At the PBEsol+DMFT level, substitutional Fe on the In site (Fe_In) (6-fold site) in trigonal Pt-In compound Pt2In3 (space group No. 164) (11.1% Fe doping) shows a largest local d moment surviving at long times in the paramagnet of 2.898 Bohr magnetons and a maximum instantaneous local moment of a d shell of 3.000 Bohr magnetons.